DFT results

According to rev-vdW-DF2, the decomposition of chemisorbed or physisorbed Ti(CH$_3$)Cl$_2$ to surface-bound Ti(CH$_3$)Cl and Cl on N/Ti-terminated TiN(100) has a Ti-Cl distance in the transition state (breaking bond) of 3.50 Å, a magnitude of the transition state's imaginary frequency (rigid slab) of 60 cm-1, a net Bader charge on the adsorbate in the transition state of -0.64 e and a zero-point correction to the forward barrier of -0.03 eV.